| crystal | case | theory | remark | result |
|---|---|---|---|---|
| MgZnO2 (Pmc21) with Si on 3.12% of the Zn sites (6.6×10²⁰ cm⁻³) | ordered alloy, periodic array of neutral dopants, at the undoped r2SCAN lattice, no spin-orbit coupling | TASK on r2SCAN geometries | not checked against measurements | rms electron–impurity matrix element times supercell volume at momentum transfer 0.56 Å⁻¹, 0.78 eV from the band edge 130 eV Å³ |
| MgZnO2 (Pmc21) with Ga on 12.5% of the Zn sites (2.6×10²¹ cm⁻³) | ordered alloy, periodic array of neutral dopants, at the undoped r2SCAN lattice, no spin-orbit coupling | r2SCAN | not checked against measurements | rms electron–impurity matrix element times supercell volume at momentum transfer 0.96 Å⁻¹, 1.88 eV from the band edge 23 eV Å³ |
| Zn₂SnO₄ (P₄₁₂₂) with a 3.12% Sb fraction on the Zn sublattice (7.7×10²⁰ cm⁻³) | ordered array of neutral impurities, 4 nearest-neighbor O, pure host's r2SCAN lattice, local symmetry 2, spin-orbit coupling neglected | TASK on r2SCAN geometries | not checked against measurements | rms electron–impurity matrix element times supercell volume at momentum transfer 0.63 Å⁻¹, 1.11 eV from the band edge 180 eV Å³ |
| MgZnO₂(Pmc21):Ga_Zn 6.25%, 1.3×10²¹ cm⁻³ | ordered alloy phase, periodic dopants in the neutral charge state, undoped r2SCAN lattice vectors, spin-orbit effects omitted | TASK on r2SCAN geometries | not checked against measurements | rms electron–impurity matrix element times supercell volume at momentum transfer 0.74 Å⁻¹, 1.26 eV from the band edge 58 eV Å³ |
| ZnTe (F-43m) with Al on 6.25% of the Zn sites (1.1×10²¹ cm⁻³) | periodic array of neutral dopants, at the undoped r2SCAN+rVV10 lattice, no spin-orbit coupling | LAK on r2SCAN geometries | not checked against measurements | rms electron–impurity matrix element times supercell volume at momentum transfer 1.03 Å⁻¹, 0.39 eV from the band edge 36 eV Å³ |
| HfS₂, P-3m1 phase, with 2.08% of S replaced by Br (6.2 × 10^20 cm^-3) | layered crystal in bulk form, neutral dopant superlattice, r2SCAN+rVV10 cell parameters of the undoped host, SOC excluded | TASK on r2SCAN+rVV10 geometries | not checked against measurements | rms electron–impurity matrix element times supercell volume at momentum transfer 1.00 Å⁻¹, 0.00 eV from the band edge 32 eV Å³ |
| Zn-site-doped InGaZnO₄ (R3m, W/(W + Zn) = 6.25 at.%, N_W = 7.7×10²⁰ cm⁻³) | Ga/Zn layer-ordered crystal, charge-neutral dopants repeated periodically, cell at the pristine-host r2SCAN lattice, dopant site 3m, spin-orbit omitted | TASK on r2SCAN geometries | not checked against measurements | rms electron–impurity matrix element times supercell volume at momentum transfer 0.60 Å⁻¹, 1.09 eV from the band edge 30 eV Å³ |
| InAlP₂ (P-4m2) with 6.25% of the P sites occupied by Se (1.4×10²¹ cm⁻³) | ordered alloy phase, periodic dopants in the neutral charge state, undoped r2SCAN lattice vectors, spin-orbit effects omitted | r2SCAN | not checked against measurements | rms electron–impurity matrix element times supercell volume at momentum transfer 1.11 Å⁻¹, 0.14 eV from the band edge 68 eV Å³ |
| oxygen-doped AlSb (F-43m) with a dopant concentration of 5.4×10²⁰ atoms/cm³ (3.12% of the antimony replaced) | neutral dopant array, unrelaxed cell (undoped r2SCAN+rVV10 lattice), site symmetry 3m, SOC off | TASK on r2SCAN geometries | not checked against measurements | rms electron–impurity matrix element times supercell volume at momentum transfer 1.02 Å⁻¹, 0.02 eV from the band edge 110 eV Å³ |
| cubic BN (F-43m) with O/(O+N) = 3.12% (2.7×10²¹ cm⁻³) | periodic dopants in the neutral charge state, lattice vectors of the r2SCAN-relaxed undoped host, spin-orbit effects omitted | TASK on r2SCAN geometries | not checked against measurements | rms electron–impurity matrix element times supercell volume at momentum transfer 1.74 Å⁻¹, 0.00 eV from the band edge 91 eV Å³ |
| oxygen-doped BP (F-43m) with a dopant concentration of 6.7×10²⁰ atoms/cm³ (1.56% of the phosphorus replaced) | periodically repeated neutral impurity with 3m point symmetry, at the pure host's r2SCAN lattice constants, SOC not included | r2SCAN | not checked against measurements | rms electron–impurity matrix element times supercell volume at momentum transfer 0.69 Å⁻¹, 0.04 eV from the band edge 100 eV Å³ |
| InGaZnO4 (R3m) with W on 4% of the Zn sites (4.9×10²⁰ cm⁻³) | crystal with Ga and Zn in separate layers, periodic array of neutral dopants, at the undoped r2SCAN lattice, site symmetry 3m, no spin-orbit coupling | TASK on r2SCAN geometries | not checked against measurements | rms electron–impurity matrix element times supercell volume at momentum transfer 0.50 Å⁻¹, 0.80 eV from the band edge 87 eV Å³ |